monoclinic PtNiAl3 in Cm, -0.5% biaxial strain in the (11-20) plane; PBEsol; density of states within about 0.4 eV of the Fermi level: 0.238 states/eV per atom
orthorhombic ordered MnGa0.5Al0.5(1 1 0) surface in Pmmm, thickness t = 13.0 Å; WC; largest spin moment on one atom: 2.865 μB
Hf2ZrSTeSe4 in Cm; r2SCAN+rVV10 (remark: doubtful: it includes the strain energy of another functional's geometry); energy of mixing from Hf2ZrSSe5 and Hf2ZrSTe5 in the Cm structure: 1.113 meV/atom
trigonal In2AlP3 in P-3m1, neutral missing indium atom, 24-atom supercell, referenced to the pure elements; PET-MAD-S 1.6 (machine-learned potential); formation energy: 2.82 eV
rhombohedral AlGaNP in R3m, neutral missing phosphorus atom, 28-atom supercell; PBE+D3(BJ); largest spin moment on one atom: 0.143 μB
rhombohedral ordered Sn0.25Si0.25Ge0.5(11-20) surface in R3m, 6.2 Å film with H-terminated surfaces; PBE+D3(BJ); ionization potential: 4.59 eV
orthorhombic InGa2N3 in Cmc2_1; PBEsol; formation energy: -0.41 eV/atom
cubic Ca2OsH6(1 1 1) surface in Fm-3m, thickness t = 8.3 Å; PET-MAD-S 1.6 (machine-learned potential); surface energy: 0.64 J/m2